DFT results

amorphous SiO2 with 4.1 OH per 100 Å² of surface, WF6 adsorbed, at a gas pressure of 10 Pa, in a 1.45 nm² simulation cell by transition-state theory on rev-vdW-DF2//r2SCAN+rVV10 (remark: not checked against measurements; one patch of a glass that a learned potential made; the slab has a lower form) → log10 of the equilibrium fractional coverage by the intact molecule at 250 °C, ignoring reactions -8.4
amorphous HfO2 with 6.7 OH per 100 Å² of surface, (cyclopentadienyl)trimethoxohafnium adsorbed, at a gas pressure of 10 Pa, in a 1.19 nm² simulation cell by transition-state theory on rev-vdW-DF2//r2SCAN+rVV10 (remark: not checked against measurements; one patch of a glass that a learned potential made) → log10 of the equilibrium fractional coverage by the intact molecule at 250 °C, ignoring reactions -0.3
W (110), bare, Mo(C6H6)2 adsorbed on a full inhibitor layer of aniline (bound by aniline → C6H6N* + ½ H2; 2.0 per nm²), less one molecule per cell,, at a gas pressure of 10 Pa, in a 1.48 nm² simulation cell by transition-state theory on optB88-vdW//r2SCAN+rVV10 (remark: not checked against measurements; a structure isn't fully relaxed; with estimated vibrations) → log10 of the equilibrium fractional coverage by the intact molecule at 250 °C, ignoring reactions 0.0
amorphous Al2O3 with 7.2 OH per nm², bis(ethylbenzene)molybdenum adsorbed on a full inhibitor layer of bis(dimethylamino)dimethylsilane (bound by SiMe2(NMe2)2 + H* → SiC4H12N* + C2H7N; 1.8 per nm²), less one molecule per cell,, 1.11 nm² cell, gas at 10 Pa by transition-state theory on r2SCAN+rVV10 (remark: not checked against measurements; crowded by its periodic images; one patch of a glass that a learned potential made; the slab has a lower form; with estimated vibrations) → log10 of the equilibrium fractional coverage by the intact molecule at 250 °C, ignoring reactions -2.5